Calculated properties

Q: What does r2SCAN+rVV10 give for the band of the antisymmetric C-H stretch of CH3 bonded to C (2 modes per cell) at the reacting site before the step O-Ru(EtCp)* + N2H4 → O-Ru(NHNH2)* + EtCpH (earlier: Ru(EtCp)(dmpd) binds at O-H and loses dmpd as Hdmpd; dmpd = 2,4-dimethylpentadienyl) on alpha-cristobalite SiO₂ (101) surface carrying 4.9 × 10¹⁴ single silanols/cm² (1.6 nm² cell) (remark: not checked against measurements)?
A: The IR intensity per cell with the field normal to the surface is 16 km/mol.